1T-ZrS₂ | r²SCAN | calculated Kane parameter Ep for the transition across the lowest direct bandgap 2.88 eV | calculated offset of the absorption edge above Eg 0.63 eV
orthorhombic InS | r2SCAN+rVV10 | calculated Kane parameter Ep for the transition across the lowest direct bandgap 4.13 eV | calculated offset of the absorption edge above Eg 0.60 eV
perovskite CsCaF₃, gap: G0W0, wavelength: 157, thickness: 500 | r²SCAN | calculated Kane parameter Ep for the transition across the lowest direct bandgap 7.81 eV
Hg8Sb3O4F15 (P-1) | r²SCAN | calculated Kane parameter Ep for the transition across the lowest direct bandgap 0.00 eV
B₈S₁₅ (Cm, #8) | r²SCAN | calculated Kane parameter Ep for the transition across the lowest direct bandgap 0.42 eV
BaYAuTe3 (Cmcm), gap: HSE06, wavelength: 589, thickness: 500 | r²SCAN | calculated Kane parameter Ep for the transition across the lowest direct bandgap 0.20 eV
K₂GeBr₆ (Fm-3m, #225) | r²SCAN | calculated Kane parameter Ep for the transition across the lowest direct bandgap 0.00 eV
Cs₂Au₂BrCl₅ (I4mm, #107) | r2SCAN+rVV10 | calculated Kane parameter Ep for the transition across the lowest direct bandgap 2.98 eV
In2HfBr6 (P-3) | r2SCAN+rVV10 | calculated Kane parameter Ep for the transition across the lowest direct bandgap 0.58 eV
half-Heusler YPtSb | r2SCAN+rVV10 | calculated Kane parameter Ep for the transition across the lowest direct bandgap 9.04 eV | calculated offset of the absorption edge above Eg 0.12 eV
Ca₃MgTiN₄ (P-1, #2) | r²SCAN | calculated Kane parameter Ep for the transition across the lowest direct bandgap 0.63 eV
Cs2TeI6 (Fm-3m) | r2SCAN+rVV10 | calculated Kane parameter Ep for the transition across the lowest direct bandgap 4.87 eV | calculated offset of the absorption edge above Eg 0.34 eV
BaCuScS₃ (Cmcm, #63) | r²SCAN | calculated Kane parameter Ep for the transition across the lowest direct bandgap 0.00 eV
Cu₂ZnGeSe₄ (I-4, #82), gap: HSE06, wavelength: 954, thickness: 500 | r²SCAN | calculated Kane parameter Ep for the transition across the lowest direct bandgap 1.81 eV
SnF3 (I4/mmm) | r²SCAN | calculated Kane parameter Ep for the transition across the lowest direct bandgap 2.69 eV
Ba₂TaN₃ (C2/c, #15) | r2SCAN+rVV10 | calculated Kane parameter Ep for the transition across the lowest direct bandgap 0.37 eV
Rb₃TaSe₄ (Pnma, #62) | r2SCAN+rVV10 | calculated Kane parameter Ep for the transition across the lowest direct bandgap 0.00 eV
PbZrS3 (Pnma), gap: HSE06, wavelength: 589, thickness: 500 | r²SCAN | calculated Kane parameter Ep for the transition across the lowest direct bandgap 0.05 eV
Cu₃TaTe₄ (P-43m, #215), gap: HSE06, wavelength: 1550, thickness: 500 | r2SCAN+rVV10 | calculated Kane parameter Ep for the transition across the lowest direct bandgap 0.00 eV
LuAgS2 (Pnma) | r²SCAN | calculated Kane parameter Ep for the transition across the lowest direct bandgap 1.18 eV
BaWO₂F₄ (Cm, #8), gap: HSE06, wavelength: 589, thickness: 500 | r²SCAN | calculated Kane parameter Ep for the transition across the lowest direct bandgap 0.00 eV
ZnZrN₂ (R-3m, #166) | r2SCAN+D4 | calculated Kane parameter Ep for the transition across the lowest direct bandgap 1.50 eV | calculated offset of the absorption edge above Eg 0.10 eV
K₃SbSe₃S (R3c, #161), gap: HSE06, wavelength: 589, thickness: 500 | r2SCAN+rVV10 | calculated Kane parameter Ep for the transition across the lowest direct bandgap 0.00 eV
wolframite-type ScTaO4 (P2/c) | r²SCAN | calculated Kane parameter Ep for the transition across the lowest direct bandgap 0.33 eV